Computed values

Q: What does PBEsol give for a (001)-oriented rock-salt MgO/BeO superlattice (alternating 4 and 2 cation planes, zero stress) (remark: not checked against measurements; the rock-salt cell is probably only metastable)?
A: The energy relative to 0.667 rock-salt MgO + 0.333 wurtzite BeO is 244.5 meV per formula unit.